Simulation summary

## Ag2Zn7Al2 (C2/m)
r2SCAN meta-GGA results
real part ε1 of the complex permittivity for 633 nm light: -23
Im(ε) at 633 nm: 34

## ScTe5 (Cmcm)
r2SCAN+rVV10 results
real part ε1 of the complex permittivity for 633 nm light: -2.3
Im(ε) at 633 nm: 7.6

## Cu2CoGa (F-43m)
r2SCAN meta-GGA results
real part ε1 of the complex permittivity for 633 nm light: -13
Im(ε) at 633 nm: 20

## ScZrNi2Al4 (Amm2)
r2SCAN meta-GGA results
real part ε1 of the complex permittivity for 633 nm light: 0.13
Im(ε) at 633 nm: 21

## Ca3Pd8In (R3m)
r2SCAN meta-GGA results
real part ε1 of the complex permittivity for 633 nm light: -7.9
Im(ε) at 633 nm: 16

## Pt2IrTe6 (P-31m)
r2SCAN+rVV10 results
real part ε1 of the complex permittivity for 633 nm light: 2.1
Im(ε) at 633 nm: 22

## Zr4C2BiP (P-6m2)
r2SCAN meta-GGA results
real part ε1 of the complex permittivity for 633 nm light: -0.72
Im(ε) at 633 nm: 17

## YAgAuSi2 (I-4m2)
r2SCAN meta-GGA results
real part ε1 of the complex permittivity for 633 nm light: 1.8
Im(ε) at 633 nm: 14

## La5Ru3Zn2 (I2_13)
r2SCAN meta-GGA results
real part ε1 of the complex permittivity for 633 nm light: 3.1
Im(ε) at 633 nm: 26

## ScPd2Cd (Fm-3m)
r2SCAN meta-GGA results
real part ε1 of the complex permittivity for 633 nm light: -0.57
Im(ε) at 633 nm: 7.1

## Mn6AlSi (P4/mmm)
r2SCAN meta-GGA results
real part ε1 of the complex permittivity for 633 nm light: 5.7
Im(ε) at 633 nm: 22

## V3Te (Pm-3n)
r2SCAN meta-GGA results
real part ε1 of the complex permittivity for 633 nm light: -2.4
Im(ε) at 633 nm: 41

## La3Rh9B2As (P-3m1)
r2SCAN meta-GGA results
real part ε1 of the complex permittivity for 633 nm light: 3.9
Im(ε) at 633 nm: 22

## La2Cu15Al2 (R-3m)
r2SCAN meta-GGA results
real part ε1 of the complex permittivity for 633 nm light: -11
Im(ε) at 633 nm: 12

## Y2AgGa3 (P3m1)
r2SCAN meta-GGA results
real part ε1 of the complex permittivity for 633 nm light: 6.4
Im(ε) at 633 nm: 33

## C15 NdMg2
r2SCAN meta-GGA results
real part ε1 of the complex permittivity for 633 nm light: -5.2
Im(ε) at 633 nm: 12

## Y3Cu4Sn2Si2 (Immm)
r2SCAN meta-GGA results
real part ε1 of the complex permittivity for 633 nm light: 3.7
Im(ε) at 633 nm: 21

## Ti8CO4 (P-4m2)
r2SCAN meta-GGA results
real part ε1 of the complex permittivity for 633 nm light: -6.9
Im(ε) at 633 nm: 22

## TiPd12Sn3 (P4/mmm)
r2SCAN meta-GGA results
real part ε1 of the complex permittivity for 633 nm light: -5.4
Im(ε) at 633 nm: 38

## TaWSi (Pnma)
r2SCAN meta-GGA results
real part ε1 of the complex permittivity for 633 nm light: 2.4
Im(ε) at 633 nm: 21

## MnSbS2 (R-3m)
r2SCAN meta-GGA results
real part ε1 of the complex permittivity for 633 nm light: -2.2
Im(ε) at 633 nm: 11

## TaMo7 (Cmmm)
r2SCAN meta-GGA results
real part ε1 of the complex permittivity for 633 nm light: 0.08
Im(ε) at 633 nm: 29

## CaYSn2 (Pmc2_1)
r2SCAN meta-GGA results
real part ε1 of the complex permittivity for 633 nm light: 7.9
Im(ε) at 633 nm: 15

## Pd6PtBi (P4/mmm)
r2SCAN meta-GGA results
real part ε1 of the complex permittivity for 633 nm light: -8.3
Im(ε) at 633 nm: 21

## Ba2Au6GaGe (Immm)
r2SCAN meta-GGA results
real part ε1 of the complex permittivity for 633 nm light: -5.5
Im(ε) at 633 nm: 12

## Sr3CaMg2 (P4/mmm)
r2SCAN meta-GGA results
real part ε1 of the complex permittivity for 633 nm light: -4.4
Im(ε) at 633 nm: 4.9

## MgRh2Ga2 (P4/mbm)
r2SCAN meta-GGA results
real part ε1 of the complex permittivity for 633 nm light: -1.3
Im(ε) at 633 nm: 17

## SrZnAl3 (Cmcm)
r2SCAN meta-GGA results
real part ε1 of the complex permittivity for 633 nm light: 3.4
Im(ε) at 633 nm: 29

## Y2Cu3Si (Pmm2)
r2SCAN meta-GGA results
real part ε1 of the complex permittivity for 633 nm light: -9.8
Im(ε) at 633 nm: 13

## ZrMoSi (Pnma)
r2SCAN meta-GGA results
real part ε1 of the complex permittivity for 633 nm light: 7.6
Im(ε) at 633 nm: 24

## YSc2Rh (Immm)
r2SCAN meta-GGA results
real part ε1 of the complex permittivity for 633 nm light: -2.4
Im(ε) at 633 nm: 16

## Rh5Sn2Ge (Pbam)
r2SCAN meta-GGA results
real part ε1 of the complex permittivity for 633 nm light: -3.6
Im(ε) at 633 nm: 25